Within r2SCAN, GaAlSiO4 (space group Pna21) is found to have a net magnetic moment of 0.00 μB per atom.
Within r2SCAN+rVV10, from the optical spectrum, CaInSe2 (space group P4/nmm) is found to have a plasma energy of the free electrons of 4.29 eV.